compound & symmetry & case & functional & remark & result \\
\hline
hexagonal GdCuO₂ & P6₃/mmc, No. 194 & - & DFT (r2SCAN) & - & lowest optical-branch frequency at the BZ center (negative for an imaginary mode) 28.99 cm^-1 \\
orthorhombic B₃As₂Sb & Imm2, No. 44 & biaxial ε∥ = +2.4%, (010) plane & PET-OMat-S (machine-learned potential) & - & average κL at 300 K 195.0 W m-1 K-1; lattice thermal conductivity (κxx + κyy + κzz)/3 at 300 K with one isotope per element 228.7 W m-1 K-1 \\
monoclinic Sb₃ScSe₂S₂Te₂ & Cm, No. 8 & - & r2SCAN+D3(BJ) & - & CBM effective mass 0.28 m0 \\
monoclinic CuAlSTe & Cc, No. 9 & biaxial ε∥ = +3%, (001) plane & DFT (r2SCAN) & - & lattice parameter along the a axis 8.241 Å; cell length b 8.241 Å; c-axis lattice parameter 6.738 Å; D_calc 4.519 g cm⁻³; average distance from each atom to its closest neighbor 2.390 Å; distance from tellurium to the closest atom in its first coordination shell 2.618 Å \\
LiTl2AlF6 & Fm-3m & - & DFT (PBEsol) & - & CBM effective mass 0.44 m0 \\
BaSr2NiO4 & C2/c & at 5 GPa & DFT (r2SCAN) & - & volume 15.6 A^3/atom \\
trigonal KRuF₆ & P312, No. 149 & - & DFT (r2SCAN) & doubtful & hole effective mass mh* harmonically averaged over directions 7.680 m0 \\
Cu2InAlO4 & C2/m & - & r2SCAN+rVV10 & - & volume 11.7 A^3/atom \\
In2Ga5Sb7 & R3m & - & MGGAC & - & CBM effective mass 0.15 m0 \\
tetragonal NbRu₂Pt & P4/mmm, No. 123 & - & DFT (PBEsol) & - & elastic tensor component C13 227.2 GPa; elastic tensor component C33 441.2 GPa; elastic tensor component C44 228.2 GPa; Poisson's ratio νH in the Hill approximation 0.256; polycrystalline longitudinal sound velocity 6.166 km s⁻¹; transverse elastic wave velocity in the polycrystal 3.530 km s⁻¹ \\
cubic TiOsIrAl & F4̄3m, No. 216 & - & PET-OMAD-S (machine-learned potential) & - & volume 13.9 A^3/atom \\
HfTiSi & P-62m & - & DFT (r2SCAN) & - & phonon-limited basal-plane resistivity at 300 K 57.95 μΩ-cm; phonon contribution to the c-axis resistivity at 300 K 13.45 μΩ-cm; electron-phonon coupling parameter 0.183; conduction-electron mean free path at 300 K 8.700 nm \\
L21 TiCu₂Al & - & biaxial ε∥ = +1%, (110) plane & DFT (PBEsol) & without LO-TO splitting & top zone-centre optical mode 297 cm^-1 \\
trigonal Hg₃Zn₃S₅Se & P3m1, No. 156 & - & DFT (r2SCAN) & doubtful & average κL at 300 K 1.520 W m-1 K-1; lattice thermal conductivity κ⊥ (normal to c) at 300 K 1.872 W m-1 K-1; lattice thermal conductivity (κxx + κyy + κzz)/3 at 300 K with one isotope per element 1.541 W m-1 K-1 \\
hexagonal LuCuGe & P6₃mc, No. 186 & - & DFT (r2SCAN) & - & lowest optical-branch frequency at the BZ center (negative for an imaginary mode) 98.68 cm^-1 \\
Ag4Ge2S4TeSe & Cm & - & GW (G₀W₀@HSE06) & - & computed energy gap 1.67 eV \\